First-principles data

HSE predicts that a nitrogen–silicon divacancy in beta-Si₃N₄ (q = 0, S = 1/2, 3-fold coordinated N site with a mean Si–N distance of 1.73 Å, approximate Cs symmetry) has a combined contribution of all nitrogen atoms to the net spin magnetisation of 0.98 electrons and a combined contribution of all silicon atoms to the net spin magnetisation of 0.02 electrons.
PBEsol on HSE06 geometries gives O on N's site next to a vacancy of Si in Si2N2O (Cmc21) (charge 0, spin 1/2, about C1 symmetry) a combined contribution of all nitrogen atoms to the net spin magnetisation of 0.86 electrons, a combined contribution of all oxygen atoms to the net spin magnetisation of 0.08 electrons and a combined contribution of all silicon atoms to the net spin magnetisation of 0.06 electrons.